Task: estimate the LDA result for the K2HOBr(100) surface [P21/m] (slab thickness = 6.3 Å).
Answer: ionization potential 4.78 eV

Q: What does r2SCAN give for the anti-CdCl2-type Cs2O(11-20) surface (slab thickness = 10.3 Å)?
A: The ionization potential is 2.16 eV.

Task: estimate the r2SCAN-L result for an atomically thin sheet of ScTeI [P3m1] (1-layer-thick film) (remark: doubtful).
Answer: ionization potential 5.22 eV

Task: estimate the HSE12s result for the BeHgS2(100) surface [Pna21] (slab thickness = 6.4 Å).
Answer: ionization potential 6.80 eV

Task: estimate the HSE06 result for the (010) surface of K2Ag2GeSe4 [Fddd] (10.2 Å film).
Answer: ionization potential 5.73 eV

Task: estimate the PBEsol result for the (100) surface of PbSnO3 [C2/m] (6.3 Å film).
Answer: ionization potential 6.78 eV

Task: estimate the r2SCAN result for the In4AlAs5(100) surface [I-4] (slab thickness = 14.2 Å).
Answer: ionization potential 4.81 eV

Q: What does HSE06 give for the ZnPo(110) surface [F-43m] (slab thickness = 11.1 Å)?
A: The ionization potential is 5.15 eV.

Task: estimate the SCAN result for the (100) surface of GeSi5 [Pmn21] (7.7 Å film, hydrogen-capped).
Answer: ionization potential 4.89 eV

Q: What does PBEsol give for the (010) surface of SnGe2SeTe2 [Cm] (6.3 Å film)?
A: The ionization potential is 4.61 eV.

Q: What does r2SCAN give for the Cs2LiCrBr6(10-10) surface [P-3m1] (slab thickness = 12.9 Å)?
A: The ionization potential is 5.83 eV.

Task: estimate the HSE12s+SOC result for the SrCa2Te3(10-10) surface [P-3m1] (slab thickness = 11.8 Å).
Answer: ionization potential 4.00 eV

Q: What does r2SCAN give for an atomically thin sheet of ZrSn2Se6 [P-31m] (2 ML)?
A: The ionization potential is 6.40 eV.

Q: What does PBEsol give for the ZnWO4(010) surface [P21/c] (slab thickness = 7.0 Å)?
A: The ionization potential is 7.33 eV.

Task: estimate the HISS+SOC result for the BiNbO4(010) surface [C2/c] (slab thickness = 16.8 Å).
Answer: ionization potential 8.73 eV

Task: estimate the HISS result for the Ag2AuGaF6(010) surface [C2/m] (slab thickness = 4.3 Å).
Answer: ionization potential 7.75 eV

Q: What does r2SCAN give for a (010) film of BeZnTe2 (about 8 Å thick ({11-20} on the underlying hexagonal axes), with S for the outermost Te)?
A: The ionization potential is 5.83 eV.

Task: estimate the PBEsol result for the PbSnSSe(11-20) surface [R3m] (slab thickness = 6.3 Å) (remark: doubtful: the cells may differ in a second way, such as a distortion that only some of them made, so their differences needn't come from the stated change).
Answer: ionization potential 4.32 eV

Q: What does SG4 give for the In5P2AsSb2(100) surface [Imm2] (slab thickness = 8.7 Å)?
A: The ionization potential is 4.76 eV.

Task: estimate the PBEsol+D3(BJ) result for the ZnTe(010) surface [Pmmn] (slab thickness = 19.8 Å).
Answer: ionization potential 5.08 eV
When ZnTe (F-43m) is measured, the ionisation energy is 5.79 eV.

Task: estimate the r2SCAN result for the InAl2P2As(100) surface [I-4m2] (slab thickness = 6.0 Å).
Answer: ionization potential 5.58 eV

Q: What does sX-LDA give for the HfTeH2(11-20) surface [R3m] (slab thickness = 5.3 Å)?
A: The ionization potential is 5.37 eV.

Task: estimate the r2SCAN+rVV10 result for an atomically thin sheet of SnInS2Br [P21/m] (2 ML).
Answer: ionization potential 6.41 eV

Q: What does PBEsol give for the RbNiBr3(10-10) surface [P63/mmc] (slab thickness = 12.5 Å) (remark: not the ground state)?
A: The ionization potential is 4.64 eV.

Q: What does HSE12+SOC give for the Pb3CdS4(100) surface [Imm2] (slab thickness = 6.1 Å)?
A: The ionization potential is 5.39 eV.

Q: What does LDA give for the defect wurtzite HC2N3(110) surface (slab thickness = 11.6 Å)?
A: The ionization potential is 6.96 eV.

Q: What does vdW-DF give for the Sr4CaO5(110) surface [I4/m] (slab thickness = 11.3 Å)?
A: The ionization potential is 2.99 eV.

Task: estimate the r2SCAN+rVV10 result for the (11-20) surface of SrCoSeO6 [P312] (4.9 Å film).
Answer: ionization potential 7.05 eV

Q: What does HISS+SOC give for the (100) surface of CsKPdH4 [I-4m2] (9.1 Å film)?
A: The ionization potential is 5.64 eV.

Task: estimate the HISS+SOC result for the Pb4SnS3Se2(010) surface [Imm2] (slab thickness = 11.9 Å).
Answer: ionization potential 4.81 eV

Task: estimate the r2SCAN+D3(BJ)-ATM result for the YHOS(010) surface [P21/m] (slab thickness = 3.9 Å).
Answer: ionization potential 5.30 eV

Task: estimate the optB88-vdW result for the (010) surface of Ag2SiTe3 [P21/c] (3.6 Å film).
Answer: ionization potential 5.37 eV